Computed values

With PBE0-D3(BJ)/SMD//B3LYP-D4, we obtain for HCl attack on a SiF3-OSi(OH)3 cluster representing SiO2 with Si–O bond rupture in aqueous medium (3 additional explicit water molecules, 1 M preassociated etchant, associative pathway) (remark: this method missed its lab check; the change with temperature is unreliable) a common logarithm of the transition-state theory (TST) rate per bond per second with 1 molar pre-associated etchant at 80 °C of -0.3.